DFT results

Within HSEsol, the neutral point defect Vac$_{\mathrm{Si}}$ (site 4 of 10) in SnGe$_3$Si$_{10}$ in R3m, no. 160 (42-atom cell) is found to have a density of states within about 0.4 eV of the Fermi level of 0.115 states/eV per atom. Within r2SCAN+SOC, Hf3Nb6Al5Hg in Cmmm (close pair) is found to have a density of states within about 0.4 eV of the Fermi level of 0.711 states/eV per atom. Within HSEsol, the neutral point defect As$_{\mathrm{i}}$ in ZrPdAs in P31m, no. 157 (27-atom cell) is found to have a density of states within about 0.4 eV of the Fermi level of 0.345 states/eV per atom. Within r2SCAN, Si substituting for Al in BaMg5Al2 in Immm (1 in 16) is found to have a density of states within about 0.4 eV of the Fermi level of 0.385 states/eV per atom.